Formula	Case	Theory	Remark	Result
gaseous WF4Cl2⁺	doublet, cation of: dichlorotetrafluorotungsten	ωB97X-D3(BJ)	-	Hirshfeld charge on the W atom 0.99 e; least positive Hirshfeld charge on one F atom -0.10 e; most positive Hirshfeld charge on one F atom -0.07 e; Hirshfeld charge on each Cl atom 0.18 e; Hirshfeld spin population on the W atom 0.00; Hirshfeld spin population on each F atom 0.00
gaseous W(CO)(NH3)⁺	sextet, cation of: ammine(carbonyl)tungsten	ωB97X-D3(BJ)	-	Hirshfeld charge on the W atom 0.46 e; Hirshfeld charge on the carbonyl ligand 0.14 e; Hirshfeld charge on the ammine ligand 0.39 e; Hirshfeld spin population on the W atom 4.51; Hirshfeld spin population on the carbonyl ligand 0.39; Hirshfeld spin population on the ammine ligand 0.10
gaseous WCl(OH)⁺	quartet, cation of: chloro(hydroxo)tungsten	ωB97X-D3(BJ)	-	Hirshfeld charge on the W atom 0.89 e; Hirshfeld charge on the Cl atom 0.05 e; Hirshfeld charge on the hydroxo ligand 0.06 e; Hirshfeld spin population on the W atom 2.97; Hirshfeld spin population on the Cl atom 0.02; Hirshfeld spin population on the hydroxo ligand 0.01
gaseous WCl5(OH2)⁻	triplet, anion of: aquapentachlorotungsten	ωB97X-D3(BJ)	-	Hirshfeld charge on the W atom 0.32 e; least positive Hirshfeld charge on one Cl atom -0.35 e; most positive Hirshfeld charge on one Cl atom -0.22 e; Hirshfeld charge on the aqua ligand 0.14 e; Hirshfeld spin population on the W atom 1.57; lowest Hirshfeld spin population on one Cl atom 0.05
gaseous W(CO)5(NH3)	name: amminepentacarbonyltungsten	ωB97X-D3(BJ)	-	Hirshfeld charge on the W atom 0.02 e; least positive Hirshfeld charge on one carbonyl ligand -0.12 e; most positive Hirshfeld charge on one carbonyl ligand -0.04 e; Hirshfeld charge on the ammine ligand 0.27 e
gaseous W(C6H6)(CO)3⁺	doublet, cation of: (benzene)tricarbonyltungsten	ωB97X-D3(BJ)	-	Hirshfeld charge on the W atom 0.21 e; Hirshfeld charge on the benzene ligand 0.59 e; least positive Hirshfeld charge on one carbonyl ligand 0.06 e; most positive Hirshfeld charge on one carbonyl ligand 0.07 e; Hirshfeld spin population on the W atom 0.59; Hirshfeld spin population on the benzene ligand 0.13
gaseous WCl5(SMe2)⁻	triplet, anion of: pentachloro(dimethyl sulfide)tungsten	ωB97X-D3(BJ)	-	Hirshfeld charge on the W atom 0.30 e; least positive Hirshfeld charge on one Cl atom -0.32 e; most positive Hirshfeld charge on one Cl atom -0.27 e; Hirshfeld charge on the dimethyl sulfide ligand 0.12 e; Hirshfeld spin population on the W atom 1.53; lowest Hirshfeld spin population on one Cl atom 0.06
gaseous W(OH)3	name: trihydroxotungsten	ωB97X-D3(BJ)	a ground state's spin is unsure	Hirshfeld charge on the W atom 0.56 e; Hirshfeld charge on each hydroxo ligand -0.18 e; Hirshfeld spin population on the W atom 2.69; Hirshfeld spin population on each hydroxo ligand 0.10
gaseous WO2(NH2)2⁺	doublet, cation of: diamidodioxotungsten	ωB97X-D3(BJ)	-	Hirshfeld charge on the W atom 0.94 e; Hirshfeld charge on each O atom -0.27 e; least positive Hirshfeld charge on one amido ligand 0.14 e; most positive Hirshfeld charge on one amido ligand 0.45 e; Hirshfeld spin population on the W atom -0.05; Hirshfeld spin population on each O atom 0.02
gaseous W(OH)3⁻	triplet, anion of: trihydroxotungsten	ωB97X-D3(BJ)	-	Hirshfeld charge on the W atom -0.06 e; Hirshfeld charge on each hydroxo ligand -0.31 e; Hirshfeld spin population on the W atom 1.86; Hirshfeld spin population on each hydroxo ligand 0.05
gaseous WO2(OH)2⁺	doublet, cation of: dihydroxodioxotungsten	ωB97X-D3(BJ)	-	Hirshfeld charge on the W atom 1.13 e; least positive Hirshfeld charge on one lone O on the central W -0.17 e; most positive Hirshfeld charge on one lone O on the central W -0.05 e; Hirshfeld charge on each hydroxo ligand 0.04 e; Hirshfeld spin population on the W atom -0.06; lowest Hirshfeld spin population on one lone O on the central W 0.19
gaseous WF6(NMe3)⁺	doublet, in loosely held pieces, cation of: hexafluoro(trimethylamine)tungsten	ωB97X-D3(BJ)	-	Hirshfeld charge on the W atom 1.01 e; least positive Hirshfeld charge on one F atom -0.18 e; most positive Hirshfeld charge on one F atom -0.13 e; Hirshfeld spin population on the W atom 0.00; Hirshfeld spin population on each F atom 0.00
gaseous WF2Cl4⁻	doublet, anion of: tetrachlorodifluorotungsten	ωB97X-D3(BJ)	-	Hirshfeld charge on the W atom 0.53 e; Hirshfeld charge on each F atom -0.20 e; Hirshfeld charge on each Cl atom -0.28 e; Hirshfeld spin population on the W atom 0.76; Hirshfeld spin population on each F atom 0.00; Hirshfeld spin population on each Cl atom 0.06
gaseous W(CO)4(OH2)⁺	doublet, cation of: aquatetracarbonyltungsten	ωB97X-D3(BJ)	-	Hirshfeld charge on the W atom 0.34 e; least positive Hirshfeld charge on one carbonyl ligand 0.06 e; most positive Hirshfeld charge on one carbonyl ligand 0.09 e; Hirshfeld charge on the aqua ligand 0.36 e; Hirshfeld spin population on the W atom 0.64; lowest Hirshfeld spin population on one carbonyl ligand 0.01
gaseous WH2Cl2	name: dichlorodihydridotungsten	ωB97X-D3(BJ)	-	Hirshfeld charge on the W atom 0.44 e; Hirshfeld charge on each H atom -0.09 e; Hirshfeld charge on each Cl atom -0.13 e; Hirshfeld spin population on the W atom 1.72; Hirshfeld spin population on each H atom 0.03; Hirshfeld spin population on each Cl atom 0.11
gaseous WS2	name: tungsten disulfide	ωB97X-D3(BJ)	a ground state's spin is unsure	Hirshfeld charge on the W atom 0.42 e; Hirshfeld charge on each S atom -0.21 e; Hirshfeld spin population on the W atom 1.99; Hirshfeld spin population on each S atom 0.01
gaseous WOF4(AsH3)	name: (arsine)tetrafluorooxotungsten	ωB97X-D3(BJ)	-	Hirshfeld charge on the W atom 0.86 e; Hirshfeld charge on the O atom -0.27 e; Hirshfeld charge on each F atom -0.20 e; Hirshfeld charge on the arsine ligand 0.22 e
gaseous WCl6⁺	doublet, cation of: tungsten hexachloride	ωB97X-D3(BJ)	-	Hirshfeld charge on the W atom 0.59 e; least positive Hirshfeld charge on one Cl atom 0.03 e; most positive Hirshfeld charge on one Cl atom 0.09 e; Hirshfeld spin population on the W atom 0.01; lowest Hirshfeld spin population on one Cl atom 0.00; highest Hirshfeld spin population on one Cl atom 0.50
gaseous WCl2(OH)⁻	triplet, anion of: dichloro(hydroxo)tungsten	ωB97X-D3(BJ)	a ground state's spin is unsure	Hirshfeld charge on the W atom -0.10 e; Hirshfeld charge on each Cl atom -0.33 e; Hirshfeld charge on the hydroxo ligand -0.24 e; Hirshfeld spin population on the W atom 1.78; Hirshfeld spin population on each Cl atom 0.09; Hirshfeld spin population on the hydroxo ligand 0.05
gaseous W(NtBu)2(NMe2)2⁺	doublet, cation of: bis(tert-butylimido)bis(dimethylamido)tungsten (BTBMW)	ωB97X-D3(BJ)	-	Hirshfeld charge on the W atom 0.66 e; least positive Hirshfeld charge on one tert-butylimido ligand -0.08 e; most positive Hirshfeld charge on one tert-butylimido ligand -0.04 e; least positive Hirshfeld charge on one dimethylamido ligand 0.08 e; most positive Hirshfeld charge on one dimethylamido ligand 0.38 e; Hirshfeld spin population on the W atom -0.13
gaseous WF3⁺	singlet, cation of: tungsten trifluoride	ωB97X-D3(BJ)	a ground state's spin is unsure	Hirshfeld charge on the W atom 1.15 e; Hirshfeld charge on each F atom -0.05 e
gaseous W(O)Me2⁺	doublet, cation of: dimethyloxotungsten	ωB97X-D3(BJ)	-	Hirshfeld charge on the W atom 0.98 e; Hirshfeld charge on the O atom -0.18 e; Hirshfeld charge on each methyl ligand 0.10 e; Hirshfeld spin population on the W atom 0.97; Hirshfeld spin population on the O atom -0.02; Hirshfeld spin population on each methyl ligand 0.02
gaseous WO2F⁻	singlet, anion of: fluorodioxotungsten	ωB97X-D3(BJ)	-	Hirshfeld charge on the W atom 0.24 e; Hirshfeld charge on each O atom -0.47 e; Hirshfeld charge on the F atom -0.29 e
gaseous WOS2⁺	doublet, rearranged, cation of: oxodisulfidotungsten	ωB97X-D3(BJ)	-	Hirshfeld charge on the W atom 0.97 e; Hirshfeld charge on the O atom -0.20 e; Hirshfeld charge on each S atom 0.11 e; Hirshfeld spin population on the W atom 0.96; Hirshfeld spin population on the O atom -0.03; Hirshfeld spin population on each S atom 0.03